Simulation summary

We ran r2SCAN+rVV10 on one HF molecule on free-standing monolayer h-BN with a triangular nine-atom hole (six B and three N) whose 9 rim atoms each carry one H (in its well within the opening) and found that its center-of-mass distance from the midplane of the sheet is 0.56 Å, its COM-to-defect-center distance projected onto the sheet plane is 0.96 Å, its angle between the line from the molecule's F to its H and the normal that points away from the sheet is 118 degrees, its q_Bader(molecule) is -0.08 e, its shortest H(molecule)–N(sheet) distance is 1.70 Å and its F-H bond length in the molecule is 0.972 Å.